Calculated properties

CaSi2H4I2 (C2/m, No. 12)
functional: DD-r2SCANH with spin-orbit coupling
calculated band gap: 4.22 eV

cesium silver antimony chloride double perovskite (Fm-3m, No. 225), gap: HSE06, wavelength: 589, thickness: 500
functional: r2SCAN+rVV10 with independent particles and HSE06's gap, at long wavelengths
long-wave refractive index by independent particles: 2.07
long-wave birefringence by independent particles: 0.000

OsP3 (P21/c, No. 14)
functional: r2SCAN
formation energy: -0.48 eV/atom

fluorite-type platinum dialuminide
functional: r2SCAN
resistivity at 300 K of a square wire 8 nm wide in r2SCAN: 17.1 μΩ cm